A Fe atom occupying a Ga lattice site complexed with a Li atom occupying a Ga lattice site in β-gallium oxide was studied in HSE06 hybrid DFT, where its (+2/+1) CTL above the VBM equals 0.42 eV, its (+2/+1) CTL below the CBM equals 3.76 eV, its (+1/0) CTL above the VBM equals 1.09 eV, its (+1/0) CTL below the CBM equals 3.09 eV, its (0/−1) CTL above the VBM equals 1.31 eV and its (0/−1) CTL below the CBM equals 2.88 eV.
Within r2SCAN+rVV10 with HSE06 band edges, a N atom occupying a Te lattice site in AgAl₂CuTe₄ (I4̄2m) is found to have a (0/−1) CTL above the VBM of 0.07 eV and a (0/−1) CTL below the CBM of 1.42 eV.